1. the fcc Cu(111) / Pnma Rh2Si(010) junction, listed from the bottom up, matched at 14:2 surface cells, strained by up to 2.7%, close-packed rows parallel: r²SCAN (remark: this method missed its lab check; an idealized interface) interfacial work of adhesion, Rh2Si overlayer on Cu 2.93 J m⁻²
2. hcp Ru(0001) (bottom) / RhAl(110) in the CsCl structure (top), layers bottom-up, 15:8 surface cells, max. strain 1.9%, close-packed directions parallel: r²SCAN (remark: this method missed its lab check; an idealized interface) interfacial work of adhesion, RhAl overlayer on Ru 4.01 J m⁻²
3. bcc Mo(110) / Ti-terminated Mn5Si3-type Ti5Si3(10-10) junction, written bottom/top, 11:2 surface unit cells matched, mismatch strain up to 1.1%, each crystal twisted by 8° from the previous one (close-packed rows): RPBE (remark: the same calculation in r2SCAN missed its lab check; an idealized interface) interfacial work of adhesion, Ti5Si3 overlayer on Mo 3.62 J m⁻²
4. Si-terminated fluorite CoSi2(111) / 7 atomic planes of N-terminated rock-salt TaN(111) / Si-terminated fluorite CoSi2(111) junction, stacking sequence from the bottom, 9:13:9 surface-cell match, coherency strain at most 0.4%, relative azimuthal rotation of close-packed rows between neighbours 14° then 14°, untwinned leads of identical orientation: GGA-PBEsol (remark: the same calculation in r2SCAN missed its lab check; an idealized interface) adhesive work between TaN and the CoSi2 above it 1.24 J m⁻²